ferroelectric orthorhombic hafnium oxide, Hf vacancy defect next to an O vacancy defect (VHf–VO) by r²SCAN (remark: v_Hf–v_O(-4) may not be converged) => metastable E(5-/4-) - E_VBM 4.98 eV
baddeleyite (zirconia), C substitutional on O next to a Ge substitutional on Zr (CO–GeZr) by HSE (remark: some electrons of C_O–Ge_Zr(-4) may be the host's own) => metastable E(4-/3-) - E_VBM 4.63 eV, metastable E_CBM - E(4-/3-) 0.58 eV
HZO (space group Pc), W substitutional on Hf (WHf), ordered arrangement of the alloy atoms by r²SCAN => metastable E(2-/1-) - E_VBM 4.15 eV
alpha-quartz silica (space group P3221), As substitutional on Si next to interstitial O (As_Si–O_i) by r²SCAN (remark: the host may rearrange around As_Si–O_i(-3); As_Si–O_i(-3) may not be converged) => metastable E(3-/2-) - E_VBM 5.42 eV
beta-gallium oxide, F substitutional on O next to a S substitutional on O (FO–SO) by HSE (remark: the host may rearrange around F_O–S_O(+5); F_O–S_O(+5) may not be converged) => metastable E(4+/5+) - E_VBM 1.57 eV, metastable E_CBM - E(4+/5+) 2.61 eV
beta-silicon nitride (space group P63/m), B substitutional on Si next to an O interstitial (B_Si–O_i) by HSE (remark: B_Si–O_i can rearrange into a lower defect) => metastable E(2-/1-) - E_VBM 3.87 eV, metastable E_CBM - E(2-/1-) 1.91 eV
gallium nitride, B substitutional on Ga next to a F substitutional on N (BGa–FN) by r²SCAN => metastable E(0/1+) - E_VBM 1.60 eV
aluminum nitride, Be substitutional on Al next to a H interstitial (Be_Al–H_i) by r²SCAN => metastable E(2-/1-) - E_VBM 2.42 eV